DFT results

| compound | symmetry | system | theory | strain energy [meV per atom] | longitudinal stress in uniaxial tension (+) or compression (−) [GPa] |
|---|---|---|---|---|---|
| Mg2BrI3 | Pm | -1.5% uniaxial strain along [010] | r²SCAN+rVV10 | 1.200 | -0.760 |